First-principles data

[r²SCAN] Al4 Mn3 Si2 in C2: elastic shear modulus = 85.1 GPa, E = 195 GPa, Poisson's coefficient ν = 0.14, ρ = 4.69 g/cc, hydrostatic bulk modulus = 90.4 GPa, universal elastic anisotropy index = 0.48
[r²SCAN] beta-CeZnPO: elastic shear modulus = 56.0 GPa, E = 141 GPa, Poisson's coefficient ν = 0.26, ρ = 5.84 g/cc, hydrostatic bulk modulus = 96.2 GPa, universal elastic anisotropy index = 0.10
[r2SCAN+rVV10] K1 Mn1 P1 in P4/nmm: elastic shear modulus = 23.9 GPa, E = 58.3 GPa, Poisson's coefficient ν = 0.22, ρ = 3.11 g/cc, hydrostatic bulk modulus = 33.7 GPa, universal elastic anisotropy index = 1.2
[r2SCAN+rVV10] Ba1 Se2 Zn1 in P4₂/m: elastic shear modulus = 13.3 GPa, E = 34.2 GPa, Poisson's coefficient ν = 0.29, ρ = 4.30 g/cc, hydrostatic bulk modulus = 26.6 GPa, universal elastic anisotropy index = 0.57
[r²SCAN] Ag12 Al6 Mg1 in R3̄: elastic shear modulus = 32.3 GPa, E = 87.8 GPa, Poisson's coefficient ν = 0.36, ρ = 7.81 g/cc, hydrostatic bulk modulus = 104 GPa, universal elastic anisotropy index = 1.7
[r²SCAN] mawsonite (Cu₆Fe₂SnS₈): elastic shear modulus = 32.4 GPa, E = 85.2 GPa, Poisson's coefficient ν = 0.31, ρ = 4.73 g/cc, hydrostatic bulk modulus = 76.5 GPa, universal elastic anisotropy index = 0.45 [measured: density 4.65 g/cm³ (mawsonite, X-ray density, X-ray diffraction)]
[r²SCAN] Co2PtSi2 in P4/mbm: elastic shear modulus = 90.3 GPa, E = 240 GPa, Poisson's coefficient ν = 0.33, ρ = 10.5 g/cc, hydrostatic bulk modulus = 236 GPa, universal elastic anisotropy index = 0.18
[r²SCAN] YIrSi2 in Immm: elastic shear modulus = 74.0 GPa, E = 190 GPa, Poisson's coefficient ν = 0.29, ρ = 7.91 g/cc, hydrostatic bulk modulus = 148 GPa, universal elastic anisotropy index = 0.39
[r²SCAN] scheelite-type sodium gadolinium tungstate in I4̄: elastic shear modulus = 35.5 GPa, E = 93.2 GPa, Poisson's coefficient ν = 0.31, ρ = 7.25 g/cc, hydrostatic bulk modulus = 82.1 GPa, universal elastic anisotropy index = 0.77
[r²SCAN] Rh4 Sc1 Sr1 in F4̄3m: elastic shear modulus = 46.8 GPa, E = 127 GPa, Poisson's coefficient ν = 0.36, ρ = 8.60 g/cc, hydrostatic bulk modulus = 150 GPa, universal elastic anisotropy index = 0.19
[r²SCAN] Ga1 Ir1 Rh1 V1 in I4̄m2: elastic shear modulus = 94.9 GPa, E = 252 GPa, Poisson's coefficient ν = 0.33, ρ = 12.6 g/cc, hydrostatic bulk modulus = 246 GPa, universal elastic anisotropy index = 0.61
[r²SCAN] Mo1 Si1 V2 in Ama2: elastic shear modulus = 131 GPa, E = 329 GPa, Poisson's coefficient ν = 0.26, ρ = 7.02 g/cc, hydrostatic bulk modulus = 229 GPa, universal elastic anisotropy index = 0.05
[r²SCAN] Ga1 Ge2 Ir1 in Cmcm: elastic shear modulus = 65.3 GPa, E = 169 GPa, Poisson's coefficient ν = 0.30, ρ = 10.2 g/cc, hydrostatic bulk modulus = 139 GPa, universal elastic anisotropy index = 0.51
[r²SCAN] Ba2 In1 in I4/mmm: elastic shear modulus = 8.9 GPa, E = 22.0 GPa, Poisson's coefficient ν = 0.24, ρ = 4.42 g/cc, hydrostatic bulk modulus = 13.6 GPa, universal elastic anisotropy index = 0.88
[r²SCAN] Hf1 Sc3 Zr1 in C2/m: elastic shear modulus = 36.4 GPa, E = 92.8 GPa, Poisson's coefficient ν = 0.27, ρ = 5.62 g/cc, hydrostatic bulk modulus = 68.1 GPa, universal elastic anisotropy index = 0.80
[r²SCAN] Mn2Si in I4/mmm: elastic shear modulus = 90.0 GPa, E = 216 GPa, Poisson's coefficient ν = 0.20, ρ = 6.38 g/cc, hydrostatic bulk modulus = 115 GPa, universal elastic anisotropy index = 1.6 [measured: Mn2Si (phase not stated): density 6.2 g/cm³ (288 K)]
[r²SCAN] Mg3W2Al18 in Fd-3m: elastic shear modulus = 67.4 GPa, E = 165 GPa, Poisson's coefficient ν = 0.23, ρ = 3.97 g/cc, hydrostatic bulk modulus = 100 GPa, universal elastic anisotropy index = 0.04
[r²SCAN] Al2 Au4 La3 in C2/m: elastic shear modulus = 20.4 GPa, E = 56.6 GPa, Poisson's coefficient ν = 0.38, ρ = 9.76 g/cc, hydrostatic bulk modulus = 79.3 GPa, universal elastic anisotropy index = 2.4
[r²SCAN] Hf3CoRhCuAl3 in P-6: elastic shear modulus = 84.9 GPa, E = 215 GPa, Poisson's coefficient ν = 0.27, ρ = 9.67 g/cc, hydrostatic bulk modulus = 154 GPa, universal elastic anisotropy index = 0.65
[r²SCAN] copper selenate in P2₁/m: elastic shear modulus = 29.5 GPa, E = 76.0 GPa, Poisson's coefficient ν = 0.29, ρ = 4.69 g/cc, hydrostatic bulk modulus = 54.2 GPa, universal elastic anisotropy index = 1.4
[r2SCAN+rVV10] Ag2 Ba1 S2 Si1 Te2 in C2: elastic shear modulus = 13.0 GPa, E = 35.1 GPa, Poisson's coefficient ν = 0.35, ρ = 5.35 g/cc, hydrostatic bulk modulus = 34.6 GPa, universal elastic anisotropy index = 1.8
[r²SCAN] Au1 Ba1 In2 Si1 in I4mm: elastic shear modulus = 28.3 GPa, E = 73.3 GPa, Poisson's coefficient ν = 0.29, ρ = 7.79 g/cc, hydrostatic bulk modulus = 59.2 GPa, universal elastic anisotropy index = 0.48
[r²SCAN] Co1 Ir1 Ru1 Ta1 in Pmmm: elastic shear modulus = 139 GPa, E = 356 GPa, Poisson's coefficient ν = 0.28, ρ = 15.9 g/cc, hydrostatic bulk modulus = 267 GPa, universal elastic anisotropy index = 0.99
[r²SCAN] Au2 Mg1 Sc1 Si2 in P6̄m2: elastic shear modulus = 59.3 GPa, E = 151 GPa, Poisson's coefficient ν = 0.27, ρ = 8.22 g/cc, hydrostatic bulk modulus = 108 GPa, universal elastic anisotropy index = 0.14